Simulation summary

With rev-vdW-DF2, we obtain for the band of the symmetric C-H stretch of CH2 bonded to C and O (the higher in wavenumber of 2 such; one mode per cell) at the reacting site after the step O-HfCl3* + glycol → O-HfCl2(OCH2CH2OH)* + HCl (earlier: HfCl4 binds at O-H and loses Cl as HCl) on α-cristobalite SiO2(101) with 4.9 single silanols per nm² (1.6 nm² cell) (remark: the product may have lower forms) an average length of the stretching bonds of 1.102 angstrom.
With rev-vdW-DF2, we obtain for the band of the symmetric N-H stretch of weakly hydrogen-bonded NH2 bonded to Si (2 modes per cell) at the reacting site after the step N-H* + HfBr4 → N-HfBr3* + HBr on β-Si3N4(0001) with surface densities of 6.0 nm⁻² for NH2 and 6.0 nm⁻² for NH (1.5 nm² cell) (remark: the product may have lower forms) an average length of the stretching bonds of 1.023 angstrom.
Calculations on the band of the O-H stretch of OH bonded to two Al (one mode per cell) at the reacting site after the step O-SiMe3* + Al2Me6 → O-Al2Me5* + SiMe4 (earlier: SiMe3(NMe2) binds at O-H and loses NMe2 as HNMe2) on hydroxylated α-Al2O3(0001) with a bridging OH density of 15.3 nm⁻² (1.4 nm² cell) with rev-vdW-DF2 (remark: the product may have lower forms) yield an average length of the stretching bonds of 0.968 angstrom.
Calculations on the band of the Si-H stretch of SiH bonded to three Si (2 modes per cell) beside the reacting site before the step SiH2Cl2(g) → SiHCl2* + H* (at two bonded surface atoms (bare Si and bare Si)) on otherwise hydrogen-covered silicon (110) face (1.3 nm² cell) with DFT-PBEsol yield an average length of the stretching bonds of 1.510 angstrom.